Simulation summary

formula	symmetry	system	theory	result
Fe2O(SO4)2·8H2O	#2	-	the RPA on the spins' coupling (on r2SCAN+U's orbitals)	E_AFM − EFM (RPA) -184 meV per magnetic atom; RPA cation–anion–cation exchange constant -183.6 meV
zinc iron scandium oxide Zn2FeScO5	#164	-	r2SCAN+U, by a search for non-collinear orders	net magnetic moment (non-collinear calculation) 0.00 μB per formula unit
Be3B2C	Pnma	(100) surface	DFT-r2SCAN	surface formation energy 0.97 J/m^2
BaCrS3	Immm	-	DFT-r2SCAN	formation energy from the elements -1.35 eV atom⁻¹
zirconium rhenium oxide ZrReO4	#109	-	DFT-r2SCAN	rigidity modulus 86 GPa; Young's modulus (Y) 229 GPa
iron aluminum silicide FeAlSi2	#63	-	DFT-r2SCAN	bulk modulus B0 164 GPa
tantalum nickel boride TaNiB	#62	(210) surface plane, spin polarization neglected	DFT-r2SCAN	workfunction 4.62 eV
ScGa3O6	R-3m	-	DFT-r2SCAN	calculated minimum direct energy gap 3.09 eV
TiFeAl	P-3m1	-	DFT-r2SCAN	volumetric mass density 5.30 g cm⁻³; E_compound − E_competing phases 12 meV per atom; cohesive energy 4.66 eV atom⁻¹; density of states at the Fermi level 0.15 per eV per atom
Ag3 Ga1 O5 Si1	#20	-	DFT-r2SCAN	formation energy from the elements -1.47 eV atom⁻¹
vanadium chromium boride VCrB2	#38	-	DFT-r2SCAN	rigidity modulus 236.9 GPa; Young's modulus (Y) 564 GPa
Mn2IrO6	P42/mnm	-	r2SCAN+U	net magnetic moment μ 0.56 μ_B/atom